Relaxed structures from a DFT study of the aqueous cleavage of the Si-O bond of SiF3-OH by H2PO4⁻; 3 further explicit waters

They can include metastable forms and fragments. Learned potentials proposed many of the starting structures.

The reactants' complex (3 F, 9 H, 8 O, 1 P and 1 Si atoms, charge -1, singlet), relaxed in B3LYP-D4 in a continuum of water:
22
pbc="F F F"
F 0.364 -2.197 -1.695
Si 1.515 -1.131 -2.044
F 2.548 -1.974 -2.937
F 0.82 -0.147 -3.105
O 2.147 -0.425 -0.809
O -0.972 0.836 -0.269
P -0.285 1.039 1.135
O 0.451 2.419 0.994
O -1.221 1.042 2.29
O 0.789 -0.095 1.294
O 2.375 2.26 -0.74
O -2.287 -1.386 -0.404
O -2.806 -1.225 2.274
H 1.37 -0.262 0.449
H 1.222 2.423 0.323
H -2.527 -1.469 0.555
H 2.401 1.269 -0.828
H 3.24 2.512 -0.381
H -1.492 -0.037 -0.366
H -1.63 -2.079 -0.576
H -3.726 -0.988 2.468
H -2.296 -0.385 2.372

The products' complex (3 F, 9 H, 8 O, 1 P and 1 Si atoms, charge -1, singlet), relaxed in B3LYP-D4 in a continuum of water:
22
pbc="F F F"
F 1.003 -2.48 -3.127
Si 1.281 -1.505 -1.904
F 1.667 -2.445 -0.69
F 2.554 -0.655 -2.304
O 2.027 0.3 0.698
O 0.044 -0.553 -1.625
P -1.504 -0.542 -1.062
O -1.453 -1.623 0.092
O -1.689 0.847 -0.517
O -2.394 -1.023 -2.15
O 0.548 2.386 -0.281
O -0.035 -0.83 2.104
O -1.75 1.351 2.174
H 2.764 0.643 1.225
H -0.89 -1.352 0.903
H 1.573 1.102 0.336
H -0.283 1.866 -0.423
H 0.82 2.671 -1.166
H 0.763 -0.443 1.659
H -0.593 -0.048 2.325
H -2.625 1.141 2.533
H -1.825 1.191 1.201

An intermediate (3 F, 9 H, 8 O, 1 P and 1 Si atoms, charge -1, singlet), relaxed in B3LYP-D4 in a continuum of water:
22
pbc="F F F"
F -1.775 0.95 1.428
Si -1.084 2.02 0.284
F -1.408 3.259 1.302
F -0.403 3.111 -0.82
O -2.186 1.477 -0.832
O 2.584 2.326 -0.331
P 1.77 1.097 -0.218
O 1.436 0.512 -1.639
O 0.395 1.244 0.529
O 2.532 0.006 0.615
O -1.326 -1.63 0.77
O -0.242 -1.453 -1.747
O 1.266 -2.062 1.495
H -0.682 -1.561 -0.869
H 0.792 -0.28 -1.666
H 0.305 -1.977 1.274
H -1.594 -0.735 1.072
H -2.059 -2.225 0.99
H -2.101 1.895 -1.701
H 0.212 -2.295 -1.91
H 2.007 -0.813 0.926
H 1.561 -2.869 1.046

An intermediate (3 F, 9 H, 8 O, 1 P and 1 Si atoms, charge -1, singlet), relaxed in B3LYP-D4 in a continuum of water:
22
pbc="F F F"
F -0.777 -0.414 2.28
Si 0.073 0.684 1.442
F 0.173 2.231 1.912
F 1.461 0.293 2.312
O -1.534 1.13 0.647
O 2.11 -1.131 -1.485
P 0.625 -0.579 -1.309
O 0.315 0.312 -2.477
O -0.333 -1.7 -1.012
O 0.778 0.329 0.005
O -2.783 -0.952 -0.25
O -1.231 2.361 -1.616
O 3.097 -1.629 0.946
H -0.704 3.174 -1.579
H 2.588 -0.999 1.493
H -1.443 1.707 -0.189
H -2.107 0.334 0.365
H -1.934 -1.364 -0.573
H -0.638 1.677 -2.031
H 2.874 -2.504 1.302
H 2.517 -1.408 -0.611
H -3.128 -1.552 0.429

An intermediate (3 F, 9 H, 8 O, 1 P and 1 Si atoms, charge -1, singlet), relaxed in B3LYP-D4 in a continuum of water:
22
pbc="F F F"
F -2.633 2.281 -1.035
Si -1.453 1.132 -1.47
F -2.039 1.124 -2.999
F -0.303 -0.037 -1.929
O -0.208 2.182 -1.08
O 0.242 -0.609 2.178
P 0.148 -2.092 1.653
O -0.131 -3.04 2.755
O 1.505 -2.453 0.942
O -0.968 -2.125 0.543
O 2.142 -0.837 -0.975
O 1.521 1.203 0.788
O -2.057 0.034 -0.354
H -0.513 3.055 -0.79
H -1.352 -1.249 0.205
H 1.759 -1.862 0.148
H 2.239 -0.051 -0.395
H 1.301 -0.648 -1.44
H 1.943 1.904 1.307
H 0.727 0.081 1.619
H -2.791 0.355 0.191
H 0.924 1.652 0.138

An intermediate (3 F, 9 H, 8 O, 1 P and 1 Si atoms, charge -1, singlet), relaxed in B3LYP-D4 in a continuum of water:
22
pbc="F F F"
F 1.048 1.1 -1.041
Si -0.038 1.444 0.252
F -1.322 1.801 1.286
F 0.341 3.082 0.123
O 1.121 1.144 1.489
O -0.975 -2.335 -1.129
P -0.062 -1.654 -0.168
O -0.546 -0.262 0.27
O 1.409 -1.472 -0.758
O 0.127 -2.543 1.112
O 1.339 -1.107 2.894
O -1.892 -0.293 -2.715
O -1.307 1.727 -1.175
H 1.63 1.925 1.745
H -2.163 2.041 -0.842
H 1.556 -0.537 -1.038
H 1.309 -0.228 2.418
H 0.632 -2.057 1.856
H -1.51 0.937 -1.783
H -1.385 -0.286 -3.541
H -1.596 -1.104 -2.23
H 2.28 -1.325 2.976
